Calculated properties

[DFT (r2SCAN)] Ir₂Ce (111) (Fd-3m), outermost layer half a plane of Ir, subsurface Ce: E_surf = 1.8 J/m^2
[DFT (r2SCAN)] ZrSi2 (Cmcm), dilute Cr solute (remark: it replaces Zr; with a chemical potential of -1.97 eV for the replaced atom): solution energy relative to the elemental solute = 0.95 eV